Calculated properties

According to DFT-r2SCAN, a neutral Fr vacancy in FrRb3Se2 (space group P-4m2) (24-atom cell) has a total magnetization of the cell of 1 Bohr magnetons and a largest on-site spin moment of 0.123 Bohr magnetons.

At the DFT (LDA) level, monoclinic Mg2Pd3Sb (space group C2/m) shows a theoretical bandgap of 0.00 eV.

According to DFT-PBEsol, cubic Rb2NaYCl6 (space group Fm-3m) has an isotropic shear modulus μ (Hill approximation) of 10.69 GPa, an E_VRH of 27.46 GPa, an elastic stiffness constant C11 of 45.85 GPa, an elastic stiffness constant C12 of 8.86 GPa, an elastic stiffness constant C44 of 7.28 GPa and a νH of 0.284.

According to DFT-r2SCAN, the tetragonal Cs2UO4(100) surface (space group I4/mmm) (4.4 Å thick) has a theoretical bandgap of 2.11 eV.

At the DFT-HSE06 level, orthorhombic Sc3AlO (space group Pmmm) shows a compression modulus of 98 GPa.

According to r2SCAN+D3(BJ), a 2D sheet of hexagonal Te2Se (space group P63mc) (2 ML) has a mean nearest-neighbour distance of 2.892 Å, a vertical distance between the top and bottom atoms of 9.844 Å and a mean interlayer spacing ⟨d⟩ of 6.383 Å.

At the DFT-r2SCAN level, monoclinic NbMo5 (space group C2/m) shows a length of lattice vector a of 9.506 Å, a unit cell dimension b of 4.496 Å and a cell length c of 5.484 Å.

According to DFT-PBEsol, a neutral Al vacancy in Hf5Al2N3 (space group R-3m) (40-atom cell) has a D(E) averaged from about 0.4 eV below to about 0.4 eV above EF of 0.437 states/eV per atom.